First-principles data

We ran r2SCAN on MgCrF$_6$ (R$\bar{3}$) (remark: without LO-TO splitting) and found that its highest Γ-point phonon frequency is 655 cm⁻¹.
When YSc$_2$InN$_4$ (I4/mmm) (uniaxial ε_[110] = +2%, ε$_⊥$ = 0) is calculated with HSE06, the calculated direct band gap is 1.721 eV.
We ran r2SCAN on ZrSc$_7$Sn$_4$ (I$\bar{4}$2m) and found that its crystal density is 5.129 g cm⁻³, its average distance from each atom to its closest neighbor is 3.006 Å, its cell length a is 6.029 Å, its c-axis lattice parameter is 15.69 Å and its average of the 9 shortest interatomic distances from the Sn site is 3.048 Å.
When FeGe$_3$Se$_2$Te$_2$ (Cm) is calculated with HSE06 (remark: not the ground state; doubtful: it relaxed to a cell whose proportions differ from the given one's by over 8%), the max. atomic spin moment m$_s$ is 3.616 Bohr magnetons.
When BeGa$_2$Te$_3$Se (P1) is calculated with PBEsol+D3, the hole effective mass m$_h$* harmonically averaged over directions is 0.241 m0.
We ran HSE06 on α-molybdenum monoboride ((100)-plane biaxial strain: +1.6%) and found that its calculated band gap is 0.0 eV. When unstrained MoB (α, I41/amd) is measured, the band gap is 0 eV (metallic, no gap).
When AuIn$_3$As$_2$Te$_2$ (P$\bar{4}$m2) (4 GPa) is calculated with r2SCAN (remark: without LO-TO splitting), the highest Γ-point phonon frequency is 227 cm⁻¹.
We ran EAM (force field) on Ti$_2$PdAl$_8$ (P4/mmm) (remark: doubtful: it relaxed to a cell whose proportions differ from the given one's by over 8%) and found that its K$_0$ is 70 GPa.